{"compound": "Al6 Os1 Re1 U4", "space_group": "P3̄m1", "method": "mBEEF", "total magnetic moment per atom [μB/atom]": 0.87}
{"compound": "C1 S3 Sc4", "space_group": "I4/mmm", "method": "r²SCAN", "bulk modulus B [GPa]": 111}
{"compound": "Ag1 Al1", "system": "slab model of the (100) surface, approx. thickness: 9 Å, orientation: {110} (parent cubic basis)", "method": "vdW-DF2", "E_vac − E_F [eV]": 4.43}
{"compound": "Ag3 Al4 Cu1 La2", "space_group": "P4̄m2", "system": "Ga_{Al} center (site 2 of 3), 5% Ga doping", "method": "MVS", "DOS near E_F (about ±0.4 eV) [states/eV per atom]": 0.562}
{"compound": "Al1 La1", "space_group": "Cmcm", "system": "Ga_{Al} center (10-fold site), 1 of 16 replaced", "method": "r2SCAN+SOC", "DOS near E_F (about ±0.4 eV) [states/eV per atom]": 0.617}
{"compound": "As2 Ni3 Sb2", "space_group": "P2₁/c", "system": "Ag_{Ni} center (8-fold site), 1 of 12 replaced", "method": "TM", "remark": "doubtful: it includes the strain energy of another functional's geometry", "energy of substitution [eV]": 1.71}
{"compound": "Ag1 B1 S2", "space_group": "I4̄2d", "method": "PBEsol", "conduction-band effective mass [m0]": 0.36}
{"compound": "Cl2 Cs2 F4 Se1", "space_group": "I4/m", "method": "LDA", "remark": "doubtful: it includes the strain energy of another functional's geometry", "formation energy per atom [eV per atom]": -2.09}
{"compound": "Ni2 Se1 Y2", "space_group": "R3̄m", "method": "r2SCAN+rVV10", "DOS near E_F (about ±0.2 eV) [states/eV per atom]": 0.638, "spin polarization ratio near the Fermi energy [%]": -32.59, "maximum local spin moment [μ_B]": 0.360}
{"compound": "beta-Nb2C", "space_group": "P-31m", "system": "(10-10) surface, 10.9 Å film", "method": "rev-vdW-DF2", "remark": "doubtful: it includes the strain energy of another functional's geometry", "specific surface energy [J/m^2]": 3.28}
{"compound": "Ba2 Hf2 O7 Sr1", "space_group": "I4/mmm", "system": "La_{Ba} center, 1 of 4 replaced", "method": "r²SCAN", "calculated HOMO-LUMO gap [eV]": 0.000}
{"compound": "YBO2Se", "space_group": "Cmc21", "method": "PBEsol", "volume [Å³/atom]": 19.1}
{"compound": "Pb7 S4 Se3", "space_group": "C2/m", "system": "P_{Se} center (site 2 of 2), 1 of 9 replaced", "method": "PBEsol", "calculated HOMO-LUMO gap [eV]": 0.000}
{"compound": "Cd1 O8 Sn1 Zn5", "space_group": "Immm", "method": "SevenNet-l3i5 (machine-learned potential)", "formation energy per atom [eV per atom]": -1.28}
{"compound": "Au3 Bi1 In1 Sb1", "space_group": "P2₁/m", "system": "(0 1 0) surface plane, slab thickness = 4.1 Å", "method": "GAM", "DOS near E_F (about ±0.2 eV) [states/eV per atom]": 0.407}
{"compound": "Al1 O3 Sr1", "space_group": "Pm3̄m", "method": "MACE-MPA-0 (machine-learned potential)", "volume [Å³/atom]": 11.5}
{"compound": "As1 Ba1 Tl1", "space_group": "P3m1", "system": "Cd_{Tl} center, 1 of 9 replaced", "method": "r²SCAN", "energy of substitution [eV]": 0.39}
{"compound": "ordered CsCl₀.₇₅Br₀.₂₅", "space_group": "I4/mmm", "system": "(1 0 0) surface plane, slab thickness = 10.5 Å", "method": "HSE06", "electron affinity (EA) [eV]": 0.94}
{"compound": "H6 K2 O6 Sn1", "space_group": "R3̄", "method": "HSE06", "calculated largest spacing between adjacent energy levels near the Fermi level [eV]": 5.704, "calculated HOMO-LUMO gap [eV]": 5.704}
{"compound": "Co2 Ni3 Pd2", "space_group": "Imm2", "system": "(1 0 0) surface plane, slab thickness = 3.9 Å", "method": "r²SCAN", "E_vac − E_F [eV]": 4.42}
{"compound": "InGa5Al2As8", "space_group": "R3m", "system": "Pb substituting for Al (site 1 of 2), 1 in 6", "method": "mBEEF", "remark": "doubtful: it includes the strain energy of another functional's geometry", "energy of substitution [eV]": 2.27}
{"compound": "SrMnF6", "space_group": "R-3m", "method": "SevenNet-l3i5 (machine-learned potential)", "volume [Å³/atom]": 13.2}
{"compound": "Au2 Ni1 Zn3", "space_group": "P4/mmm", "method": "HSE06", "remark": "doubtful: it includes the strain energy of another functional's geometry", "formation energy per atom [eV per atom]": -0.24}
{"compound": "As1 Mn1 O1 Zn1", "space_group": "P4mm", "system": "neutral V_{O} center, cell size N_atoms = 32", "method": "r2SCAN+rVV10", "total magnetization of the cell [μ_B]": 0.000, "maximum local spin moment [μ_B]": 3.872}